Simulation summary

Zn8NbMn3 (P3m1), using the Ti3NbZn8 cell parameters | DFT (r2SCAN) | electronic density of states near the Fermi level (within about 0.4 eV) 0.444 states/eV per atom | spin polarisation in the vicinity of the Fermi level -14.25 % | maximum atom-resolved spin moment 4.058 μ_B
V4ZrSe10 (P-3m1) | r2SCAN+rVV10 | electronic density of states near the Fermi level (within about 0.4 eV) 0.563 states/eV per atom | spin polarisation in the vicinity of the Fermi level 76.74 % | maximum atom-resolved spin moment 1.383 μ_B